Calculated properties

At the optB88-vdW//rev-vdW-DF2 level, the reaction Ir(CH2CHCHCH2)(Cp)* → Ir(CH2CHCHCH2)* + (Cp)* on Ir(211) precovered with 1.6 (Cp) per nm² (1.82 nm² cell) (remark: the same calculation in rev-vdW-DF2 missed its lab check on clean surfaces' barriers; the barrier may be too high, as the path starts above the reactants' lowest state; the clean surface was searched harder than the layer; DFT didn't follow the whole path; the clean surface's value is doubtful; it binds differently on the clean surface) shows a change in transition-state energy from the clean surface, with both energies relative to the gas of 2.10 eV. According to r²SCAN+rVV10//rev-vdW-DF2, the reaction Mo(C₆H₆)₂* → Mo(cyclo[CCHCHCHCHCH])(C₆H₆)* + H* on NH-precovered Mo(321), NH density 10.8 nm⁻² (1.67 nm² cell) (remark: the same calculation in rev-vdW-DF2 missed its lab check on clean surfaces' barriers; the clean surface was searched harder than the layer; it binds differently on the clean surface) has a change in transition-state energy from the clean surface, with both energies relative to the gas of 5.48 eV. At the r²SCAN+rVV10//rev-vdW-DF2 level, SiH₂I₂* → SiHI₂* + H* on Si-precovered Co/Si-terminated CoSi(100) (13.7 Si/nm²) (1.17 nm² cell) (remark: the same calculation in rev-vdW-DF2 missed its lab check on clean surfaces' barriers; the slab's lower magnetic state isn't used; it binds differently on the clean surface; the clean surface's value is doubtful) shows a change in transition-state energy from the clean surface, with both energies relative to the gas of 1.77 eV. According to rev-vdW-DF2, N₂H₄* → 2 NH₂* on Cp-precovered Rh(111) (1.9 Cp/nm²) (1.57 nm² cell) (remark: this method missed its lab check on clean surfaces' barriers; the clean surface's cell may differ in width) has a change in transition-state energy from the clean surface, with both energies relative to the gas of 0.38 eV. According to optB88-vdW//rev-vdW-DF2, the reaction N2O* → NO* + N* on Ru(0001) precovered with 1.9 (Cp) per nm² (1.59 nm² cell) (remark: the same calculation in rev-vdW-DF2 missed its lab check on clean surfaces' barriers; the clean surface's value is doubtful; the clean surface's cell may differ in width) has a change in transition-state energy from the clean surface, with both energies relative to the gas of -0.20 eV. At the RPBE//rev-vdW-DF2 level, Si₂H₆* dissociation to 2 SiH₃* on the Si termination of Mo₃Si(110), precovered with 5.9 I per nm² (1.35 nm² cell) (remark: the layer rearranges into a higher form than its reference, and a lower one may exist; it binds differently on the clean surface; the clean surface's value is doubtful) shows a change in transition-state energy from the clean surface, with both energies relative to the gas of 3.66 eV. At the optB88-vdW//rev-vdW-DF2 level, the reaction Ru(dmbd)(CO)3* → Ru(CH3C(CH2)C(CH2)CH2)(CO)3* + H* on Al-terminated RuAl(100) precovered with 22.3 Ru per nm² (1.61 nm² cell, dmbd: 2,3-dimethylbutadiene) (remark: the same calculation in rev-vdW-DF2 missed its lab check on clean surfaces' barriers; the search may have missed a lower arrangement of the layer; it binds differently on the clean surface) shows a change in transition-state energy from the clean surface, with both energies relative to the gas of -4.27 eV. According to RPBE//rev-vdW-DF2, the reaction Si₂Cl₆* → SiCl₂SiCl₃* + Cl* on Si-terminated CoSi₂(111) precovered with 1.3 iPr-amd per nm² (1.49 nm² cell, iPr-amd: N,N'-diisopropylacetamidinate) (remark: the clean surface's cell may differ in width) has a change in transition-state energy from the clean surface, with both energies relative to the gas of 0.45 eV.